Simulation summary

We ran PBEsol (partly with r2SCAN force constants) + T-matrix and Boltzmann transport on the Ni_i defect in 3C-SiC (electrically neutral) (remark: the same calculation in r2SCAN missed its lab check; may not be converged in the phonon mesh) and found that its defect concentration giving ΔκL/κL,0 = −10% at 300 K is 2.5e+18 cm⁻³ and its defect concentration giving ΔκL/κL,0 = −50% at 300 K is 7e+19 cm⁻³.